Formula  Symmetry  System  Theory  Remark  Result  expt.
Zn$_{2}$InAlO$_{5}$  P6$_{3}$/mmc  -  r²SCAN  -  calculated direct band gap 2.147 eV  -
AlGa$_{3}$O$_{6}$  Pm  -  GGA-PBEsol  -  lattice parameter along the a axis 5.427 Å; cell length b 3.115 Å; length of lattice vector c 6.204 Å; volumetric mass density 5.494 g cm⁻³; mean nearest-neighbour distance 1.915 Å; cell angle beta (conventional cell) 106.9 deg  -
CoVAsO$_{6}$  Cc  -  r2SCAN+rVV10  -  largest atomic spin magnetic moment 2.504 μ_B  -
Cd$_{7}$ZnSe$_{8}$  P3m1  -  r²SCAN  -  effective mass of electrons 0.10 mₑ  -
SnSi$_{3}$O$_{8}$  P1  -  rigid-ion Morse (force field)  doubtful: it relaxed to a cell whose proportions differ from the given one's by over 8%; without LO-TO splitting  highest phonon wavenumber at q = 0 (without LO–TO splitting) 1059 1/cm  -
ZnCd$_{5}$Te$_{6}$  P31m  ε$_{biax}$ = -1% in the (0001) plane  PET-MAD-S 1.6 (machine-learned potential)  -  E$_{strained}$ − E$_{unstrained}$ 1.586 meV/atom; average of the two in-plane principal stresses (tension taken as positive) -0.733 GPa  -
Li$_{2}$CdZnF$_{6}$  R3  (11$\bar{2}$0) in-plane biaxial strain of -1.5%, no out-of-plane cell relaxation  vdW-DF2  doubtful  hole conductivity effective mass (directional harmonic mean) 4.133 mₑ  -
silicon carbide  P3m1  at 4.5 GPa  PBE+D3  -  effective mass of electrons 0.35 mₑ  SiC (alpha, wurtzite, P63mc) at ambient pressure: electron mass = 0.6 m_e (300 K)
Sn$_{2}$CS$_{2}$  I4/mmm  -  PBE+D3(BJ)  -  volume per atom 17.8 Å³/atom  -
WMo3S8  Cm  -  PBE+D3(BJ)  -  lowest q = 0 optical phonon frequency ν$_{opt}$ (minus sign if imaginary) 35.39 1/cm; average high-frequency dielectric constant 12.74; n$_{∞}$ (orientational average) 3.570  -
CoNi$_{7}$SiGe$_{7}$  Cm  ε$_{biax}$ = +1.5% in the (100) plane  GGA-PBEsol  -  lattice parameter along the a axis 10.42 Å; cell length b 6.870 Å; length of lattice vector c 5.844 Å; volumetric mass density 7.992 g cm⁻³; mean nearest-neighbour distance 2.318 Å; minimum first-shell distance around Ni 2.264 Å  -
Ni$_{4}$Ag$_{5}$Sn$_{3}$  P3m1  -  vdW-DF2  -  ΔH$_{f}$ 0.20 eV per atom  -
strontium aluminum tantalate  P4/mmm  -  MACE-MPA-0 (machine-learned potential)  -  ΔH$_{f}$ -3.17 eV per atom  -
Mg$_{3}$CdO$_{4}$  Cm  -  MACE-MPA-0 (machine-learned potential)  -  lowest q = 0 optical phonon frequency ν$_{opt}$ (minus sign if imaginary) 64.17 1/cm  -
1T-VTe2  P-3m1  on the lattice of PtTe2  GGA-PBEsol  -  N(E) within ~0.2 eV of E$_{F}$ 1.320 states/eV per atom; spin polarisation near the Fermi level 67.13 %; largest atomic spin magnetic moment 1.639 μ_B  -
InGa2Al2As5  Cm  -1% uniaxial strain along [010]  PET-OMAD-S (machine-learned potential)  -  volume per atom 23.7 Å³/atom  -